DFT-r2SCAN predicts that Ga2 Ni3 Y1 (space group Cmmm, No. 65) has a plasma energy ħω_p of 5.18 eV, an RMS Fermi velocity of 4.57 ×10⁵ m/s, a ρ_0 × λ of 9.31 ×10⁻¹⁶ Ω m², a minimum plasma frequency of 5.08 eV, a maximum plasma frequency of 5.38 eV and a ρλ product along the best axis of 8.60 ×10⁻¹⁶ Ω m².
DFT-r2SCAN predicts that CaPd3In6 (space group P21/m) has a plasma energy ħω_p of 4.30 eV, an RMS Fermi velocity of 6.44 ×10⁵ m/s, a ρ_0 × λ of 18.3 ×10⁻¹⁶ Ω m², a minimum plasma frequency of 3.49 eV, a maximum plasma frequency of 5.31 eV and a ρλ product along the best axis of 12.7 ×10⁻¹⁶ Ω m².